Ti3NbCN3 (Pmm2) by TM (remark: doubtful: it includes the strain energy of another functional's geometry) -> energy of formation -1.50 eV/atom
IrPd3In4 (P4/mmm) by PBEsol+SOC (remark: doubtful: it includes the strain energy of another functional's geometry) -> energy of formation -0.39 eV/atom
Pb4Se3Te (Cmmm) by GGA-PBEsol -> energy of formation -0.49 eV/atom
Fe3As2 (P-3m1) by HSE (remark: doubtful: the cell isn't fully relaxed) -> energy of formation 0.12 eV/atom